Simulation summary

Within harmonic transition-state theory on RPBE//rev-vdW-DF2, the reaction Ru(PhEt)(chd)* → Ru(cyclo[C(CHCH3)CHCHCHCHCH])(chd)* + H* on Ru(0001) precovered with 7.5 O per nm² (1.59 nm² cell, PhEt: ethylbenzene, chd: 1,3-cyclohexadiene) (remark: any barrier to entering the layer is left out; may be too fast, as any rise to the separated fragments isn't counted) is found to have a common logarithm of the reaction probability per surface collision from the gas phase at 300 °C, layer blocking not included of -18.4.

monoclinic (P21/c) HfO2 with La on 12.5% of the cation sites and Nb on 12.5% of the cation sites (stress-free, one quasi-random Hf24La4Nb4O64 cell) was studied in r2SCAN+rVV10 (remark: not checked against measurements), where its calculated band gap (counting any defect levels) equals 3.18 eV.

Within r2SCAN+rVV10, the reaction Bi (adatom) + As (top layer) → Bi (top layer) + As (adatom) (an adatom's exchange into the top layer) on clean 2×1 Si(001) with all top-layer sites occupied by arsenic (slab model with a 2.36 nm² lateral cell) is found to have a ΔE_ZPE of activation of -0.02 eV and a change in the calculated reaction energy on including ZPE of 0.00 eV.

an unsupported ultrathin film of rutile-phase SnO₂ (P42/mnm) consisting of 6 cation planes parallel to (101) (biaxially strained by -2%, no adsorbates) was studied in r2SCAN+rVV10 (remark: the same calculation in HSE06 missed its lab check; the k-mesh can miss a band edge), where its ionization energy from the bulk VBM averaged over both surfaces equals 7.89 eV.

1,3-dimethylimidazol-2-ylidene adsorbed on bare RuO2(110) (molecular adsorption, coverage 0.85 nm⁻²) was studied in rev-vdW-DF2 (remark: the same calculation in r2SCAN+rVV10 missed its lab check), where its adsorbate binding energy Eb (more negative = stronger binding) equals -3.01 eV.

Within r²SCAN, an O atom (bonded to 3 In and 1 Ga at 1.90 to 2.29 Å) in amorphous ternary oxide containing indium and gallium in a mole ratio of 1 to 1 (undefected host, quenched structure no. 1) (remark: such values missed their lab check; a learned potential made the glass; the sign means little, as η is near 1) is found to have a C_Q (e²qQ/h) of ¹⁷O of 0.47 MHz and an electric-field-gradient (EFG) asymmetry η of 0.99.

Within HSE06, the fluorine-fluorine pair (F_O–Fᵢ) in IGZO (P2/m) (Ga and Zn ordered in rows, charge +2, spin 1, on the O site with 2 Ga and 2 Zn at a mean 1.99 Å, about C1 symmetry, nucleus: F with 1 Ga at 1.89 Å and 2 Zn at 2.00 to 2.03 Å, part of the defect, 4.51 Å from the atom with the most spin) (remark: the defect's images may have set the spin's place) is found to have a net unpaired spin inside the atomic Voronoi polyhedron of 0.018 electrons and a p-projected spin magnetization within the atom's PAW sphere of 0.018 electrons.

Within PBEsol + Boltzmann transport with electron-phonon scattering, InNbS₂ (P-6m2) (remark: the same calculation in r2SCAN missed its lab check on Hall coefficients for a constant mean free path) is found to have a low-field Hall coefficient R0 for H ∥ a at T = 295 K of 11.3 ×10⁻¹⁰ m³/C, an ordinary weak-field Hall coefficient at 295 K with the field along the c axis (negative for electron-like carriers) of 9.26 ×10⁻¹⁰ m³/C, a direction-averaged ordinary low-field Hall coefficient RH at 295 K (negative for electrons) of 10.6 ×10⁻¹⁰ m³/C and a μ_Hall (295 K, e-ph scattering only, from direction-averaged quantities) of 20 cm² V⁻¹ s⁻¹.

Within PBEsol on HSE06 geometries, the boron-manganese pair (B_Si–Mnᵢ) in diamond cubic silicon (charge 0, spin 2, about Cs symmetry, nucleus: Si with 4 Si at 2.35 to 2.46 Å and 1 Mn at 2.46 Å, 2.46 Å from the atom with the most spin, mean of 2 alike) (remark: the isotropic part lacks core polarization) is found to have an A_iso(²⁹Si) of 3.18 MHz and a ²⁹Si dipolar hyperfine coupling T (A∥ = a_iso + 2T) of 1.60 MHz.

An In atom (neighbours O at 2.01, 2.04, 2.16, 2.17 and 2.38 Å; nearest metal Ga at 3.00 Å; 2.17 Å from the defect) at an O vacancy (charge +1; the missing O was bonded to 1 In and 2 Ga; nearest metals Ga at 1.8 Å, Ga at 1.9 Å, In at 2.2 Å, Ga at 3.0 Å and Ga at 3.2 Å) in amorphous In-Ga-Zn oxide (In:Ga:Zn = 1:4:1) was studied in r²SCAN (remark: a learned potential made the glass; this form is never the stable one in HSE06), where its atomic s spin population ρs in the PAW sphere equals 0.005 electrons, its p-projected spin density integrated over the atomic PAW sphere equals 0.004 electrons and its d component of the site-projected spin magnetisation (PAW sphere) equals 0.004 electrons.

The carbon-vacancy pair (C_S–V_W) in 2H-tungsten disulphide (P6₃/mmc) (2H polytype, at the measured lattice, charge 0, atom: W with 5 S at 2.26 to 2.39 Å, 2.5 Å from the defect) was studied in r²SCAN, where its net Bader charge on W in the ground state equals 1.28 e and its change in W Bader charge relative to the perfect crystal equals -0.10 e.

The oxygen-zinc pair (O_P–Zn_Ga) in cubic gallium(III) phosphide (total spin moment of 0 μB in the 0 charge state and 1 μB in the -1 charge state) was studied in r²SCAN (remark: one charge is never the lowest (negative U); one vibration describes it poorly; such values missed their lab check), where its SHR in charge state 0, from the geometry of charge state -1 equals 32, its ħω_eff, charge state q = 0, along the 0/-1 configuration coordinate equals 20 meV, its SHR in charge state -1, from the geometry of charge state 0 equals 4.9, its ħω_eff, charge state q = -1, along the 0/-1 configuration coordinate equals 16 meV and its emission linewidth at 0 K for hole capture by the -1 charge state equals 0.14 eV.

Within r²SCAN, chlorine hopping between interstitial positions in bromellite (beryllia) (path: the lowest for long-range travel, charge -1) (remark: a rival form or path lies close; it may have changed its form; not checked against measurements) is found to have an Em at +2% biaxial (001) in-plane strain of 1.977 eV.

The reaction NH2* + H* → NH* + H2(g) (elimination from an adsorbed fragment; the group's H leaves with the other site's H) at two neighbouring top atoms (Ga-NH2 and Ga-H) on otherwise hydrogen-covered GaN(0001) surface (3/4 ML H, 1.05 nm² supercell) was studied in ωB97M-V//r2SCAN+rVV10 (remark: not checked against measurements; the surface rearranged as it relaxed), where its net reaction energy to the desorbed, separated products equals 1.58 eV, its ΔE(ads. products), pre-desorption reaction energy equals 1.34 eV and its energy needed to release the adsorbed product into the gas phase equals 0.24 eV.

Within r2SCAN+rVV10, HI adsorbed on bare Ir(111) (coverage 0.98 per nm², intact) (remark: at best metastable, as a reacted form is lower in r2SCAN+rVV10) is found to have a net Bader charge of the adsorbate of 0.25 e and a ΔΦ of -0.86 eV.

Within optB88-vdW//rev-vdW-DF2, the reaction Ti(NH2)Br* → Ti(NH2)* + Br* on N/Ti-terminated TiN(100) (remark: the same calculation in rev-vdW-DF2 missed its lab check; the top lies below the separated reactants or products) is found to have an activation barrier relative to the adsorbed reactant of 1.41 eV.